Simulation summary

When tetragonal Sc15C19 (P4/mnc, no. 128) is calculated with r²SCAN, the 3d orbital population per Sc atom (occupied states) is 1.7, the centroid of the occupied Sc 3d PDOS (EF = 0) is -2.79 eV, the 2p orbital population per C atom (occupied states) is 3.3 and the centroid of the occupied C 2p PDOS (EF = 0) is -3.86 eV.
When Cs2KNp2O7 (P-1) is calculated with r2SCAN+U, the 5p orbital population per Cs atom (occupied states) is 5.9, the barycentre of the filled part of the Cs 5p band referenced to the valence band edge Ev is -7.92 eV, the 3p orbital population per K atom (occupied states) is 6.0, the barycentre of the filled part of the K 3p band referenced to the valence band edge Ev is -12.73 eV, the 6d orbital population per Np atom (occupied states) is 1.6 and the barycentre of the filled part of the Np 6d band referenced to the valence band edge Ev is -3.75 eV.
When orthorhombic CrFe5Pt6 (Cmmm, no. 65) is calculated with r²SCAN, the 3d orbital population per Cr atom (occupied states) is 4.9, the centroid of the occupied Cr 3d PDOS (EF = 0) is -2.46 eV, the 3d orbital population per Fe atom (occupied states) is 6.5, the centroid of the occupied Fe 3d PDOS (EF = 0) is -3.38 eV, the 5d orbital population per Pt atom (occupied states) is 9.0 and the centroid of the occupied Pt 5d PDOS (EF = 0) is -3.90 eV.
When tetragonal ZrTiPdAg (P4mm, no. 99) is calculated with r²SCAN, the 4d orbital population per Zr atom (occupied states) is 3.1, the centroid of the occupied Zr 4d PDOS (EF = 0) is -1.76 eV, the 3d orbital population per Ti atom (occupied states) is 2.8, the centroid of the occupied Ti 3d PDOS (EF = 0) is -1.13 eV, the 4d orbital population per Pd atom (occupied states) is 9.3 and the centroid of the occupied Pd 4d PDOS (EF = 0) is -3.24 eV.
When CaTe (P63/mmc) is calculated with r2SCAN+rVV10, the 5s orbital population per Te atom (occupied states) is 1.8, the barycentre of the filled part of the Te 5s band referenced to the valence band edge Ev is -10.18 eV, the 5p orbital population per Te atom (occupied states) is 5.4 and the barycentre of the filled part of the Te 5p band referenced to the valence band edge Ev is -1.75 eV.
We ran r²SCAN on trigonal Y2Cu6Ga (P-3m1, no. 164) and found that its 4p orbital population per Ga atom (occupied states) is 2.9 and its centroid of the occupied Ga 4p PDOS (EF = 0) is -2.75 eV.
When SrCdAsH (P63mc) is calculated with r²SCAN, the 4d orbital population per Cd atom (occupied states) is 10, the barycentre of the filled part of the Cd 4d band referenced to the valence band edge Ev is -8.46 eV, the 4s orbital population per As atom (occupied states) is 1.8, the barycentre of the filled part of the As 4s band referenced to the valence band edge Ev is -10.07 eV, the 4p orbital population per As atom (occupied states) is 4.8 and the barycentre of the filled part of the As 4p band referenced to the valence band edge Ev is -1.60 eV.
When orthorhombic ZrIr4Si2 (Pnma, no. 62) is calculated with r²SCAN, the 4d orbital population per Zr atom (occupied states) is 3.0, the centroid of the occupied Zr 4d PDOS (EF = 0) is -3.45 eV, the 5d orbital population per Ir atom (occupied states) is 8.1, the centroid of the occupied Ir 5d PDOS (EF = 0) is -3.69 eV, the 3p orbital population per Si atom (occupied states) is 2.8 and the centroid of the occupied Si 3p PDOS (EF = 0) is -5.46 eV.
We ran r2SCAN+rVV10 on monoclinic Sr6SbP3 (P21/m, no. 11) and found that its 5s orbital population per Sb atom (occupied states) is 1.8, its barycentre of the filled part of the Sb 5s band referenced to the valence band edge Ev is -8.00 eV, its 5p orbital population per Sb atom (occupied states) is 5.0, its barycentre of the filled part of the Sb 5p band referenced to the valence band edge Ev is -1.11 eV, its 3p orbital population per P atom (occupied states) is 4.9 and its barycentre of the filled part of the P 3p band referenced to the valence band edge Ev is -1.35 eV.
We ran r²SCAN on tetragonal YZr4N4 (I4/m, no. 87) and found that its 4d orbital population per Y atom (occupied states) is 2.0, its centroid of the occupied Y 4d PDOS (EF = 0) is -2.59 eV, its 4d orbital population per Zr atom (occupied states) is 2.5, its centroid of the occupied Zr 4d PDOS (EF = 0) is -3.51 eV, its 2p orbital population per N atom (occupied states) is 4.1 and its centroid of the occupied N 2p PDOS (EF = 0) is -5.04 eV.
We ran r²SCAN on tetragonal Y5RuPd4 (P4/mmm, no. 123) and found that its 4d orbital population per Y atom (occupied states) is 2.0, its centroid of the occupied Y 4d PDOS (EF = 0) is -2.37 eV, its 4d orbital population per Ru atom (occupied states) is 7.5, its centroid of the occupied Ru 4d PDOS (EF = 0) is -1.78 eV, its 4d orbital population per Pd atom (occupied states) is 9.3 and its centroid of the occupied Pd 4d PDOS (EF = 0) is -3.43 eV.
We ran r²SCAN on trigonal Mg2Hf4CN (P-3m1, no. 164) and found that its 5d orbital population per Hf atom (occupied states) is 3.0, its centroid of the occupied Hf 5d PDOS (EF = 0) is -2.35 eV, its 2p orbital population per C atom (occupied states) is 3.3, its centroid of the occupied C 2p PDOS (EF = 0) is -3.59 eV, its 2p orbital population per N atom (occupied states) is 4.1 and its centroid of the occupied N 2p PDOS (EF = 0) is -5.81 eV.
We ran r²SCAN on tetragonal ScPd6Tl (P4/mmm, no. 123) and found that its 3d orbital population per Sc atom (occupied states) is 1.7, its centroid of the occupied Sc 3d PDOS (EF = 0) is -2.49 eV, its 4d orbital population per Pd atom (occupied states) is 9.4, its centroid of the occupied Pd 4d PDOS (EF = 0) is -2.51 eV, its 6s orbital population per Tl atom (occupied states) is 1.4 and its centroid of the occupied Tl 6s PDOS (EF = 0) is -6.67 eV.
We ran r²SCAN on cubic TiTaMnCo (F-43m, no. 216) and found that its 3d orbital population per Co atom (occupied states) is 7.8 and its centroid of the occupied Co 3d PDOS (EF = 0) is -2.55 eV.
We ran r²SCAN on tetragonal BaIrInGe (P4/nmm, no. 129) and found that its 5p orbital population per In atom (occupied states) is 2.1, its centroid of the occupied In 5p PDOS (EF = 0) is -2.37 eV, its 4s orbital population per Ge atom (occupied states) is 1.6, its centroid of the occupied Ge 4s PDOS (EF = 0) is -8.98 eV, its 4p orbital population per Ge atom (occupied states) is 3.2 and its centroid of the occupied Ge 4p PDOS (EF = 0) is -3.44 eV.
When monoclinic Bi2PdF8 (C2/m, no. 12) is calculated with r2SCAN+rVV10, the 2p orbital population per F atom (occupied states) is 5.6 and the barycentre of the filled part of the F 2p band referenced to the valence band edge Ev is -3.25 eV.
When tetragonal LaMg2PtGa (I4mm, no. 107) is calculated with r²SCAN, the 4s orbital population per Ga atom (occupied states) is 1.4, the centroid of the occupied Ga 4s PDOS (EF = 0) is -6.26 eV, the 4p orbital population per Ga atom (occupied states) is 2.8 and the centroid of the occupied Ga 4p PDOS (EF = 0) is -1.92 eV.
When BaMg10Al2 (Fmmm) is calculated with r²SCAN, the 5p orbital population per Ba atom (occupied states) is 6.0, the centroid of the occupied Ba 5p PDOS (EF = 0) is -13.61 eV, the 3p orbital population per Al atom (occupied states) is 3.4 and the centroid of the occupied Al 3p PDOS (EF = 0) is -2.54 eV.
We ran r²SCAN on Y2MnZnC (P4/mmm) and found that its 4d orbital population per Y atom (occupied states) is 2.3, its centroid of the occupied Y 4d PDOS (EF = 0) is -2.04 eV, its 3d orbital population per Mn atom (occupied states) is 5.5, its centroid of the occupied Mn 3d PDOS (EF = 0) is -2.87 eV, its 3d orbital population per Zn atom (occupied states) is 9.9 and its centroid of the occupied Zn 3d PDOS (EF = 0) is -7.09 eV.
We ran r²SCAN on Ac2GaAlO6 (Fm-3m) and found that its 6d orbital population per Ac atom (occupied states) is 1.0, its barycentre of the filled part of the Ac 6d band referenced to the valence band edge Ev is -2.34 eV, its 5f orbital population per Ac atom (occupied states) is 0.4, its barycentre of the filled part of the Ac 5f band referenced to the valence band edge Ev is -2.07 eV, its 2p orbital population per O atom (occupied states) is 4.9 and its barycentre of the filled part of the O 2p band referenced to the valence band edge Ev is -1.87 eV.
We ran r²SCAN on tetragonal CsAgH2 (I-42d, no. 122) and found that its 5p orbital population per Cs atom (occupied states) is 6.0, its barycentre of the filled part of the Cs 5p band referenced to the valence band edge Ev is -9.00 eV, its 4d orbital population per Ag atom (occupied states) is 9.9, its barycentre of the filled part of the Ag 4d band referenced to the valence band edge Ev is -3.38 eV, its 1s orbital population per H atom (occupied states) is 1.5 and its barycentre of the filled part of the H 1s band referenced to the valence band edge Ev is -2.90 eV.
We ran r²SCAN on trigonal InRhSbO6 (P-31c, no. 163) and found that its 5s orbital population per In atom (occupied states) is 0.5, its centroid of the occupied In 5s PDOS (EF = 0) is -6.10 eV, its 5p orbital population per In atom (occupied states) is 0.7, its centroid of the occupied In 5p PDOS (EF = 0) is -4.62 eV, its 4d orbital population per Rh atom (occupied states) is 6.9 and its centroid of the occupied Rh 4d PDOS (EF = 0) is -3.09 eV.
When Ti3Pd2Cu2As4 (Pm) is calculated with r²SCAN, the 3d orbital population per Ti atom (occupied states) is 2.9, the centroid of the occupied Ti 3d PDOS (EF = 0) is -2.25 eV, the 4d orbital population per Pd atom (occupied states) is 9.2, the centroid of the occupied Pd 4d PDOS (EF = 0) is -3.85 eV, the 3d orbital population per Cu atom (occupied states) is 9.7 and the centroid of the occupied Cu 3d PDOS (EF = 0) is -3.86 eV.
When trigonal Tl2Ni3PdSe6 (P-3m1, no. 164) is calculated with r²SCAN, the 6s orbital population per Tl atom (occupied states) is 1.9, the barycentre of the filled part of the Tl 6s band referenced to the valence band edge Ev is -5.44 eV, the 6p orbital population per Tl atom (occupied states) is 1.2, the 3d orbital population per Ni atom (occupied states) is 8.7, the barycentre of the filled part of the Ni 3d band referenced to the valence band edge Ev is -1.89 eV and the 4d orbital population per Pd atom (occupied states) is 8.7.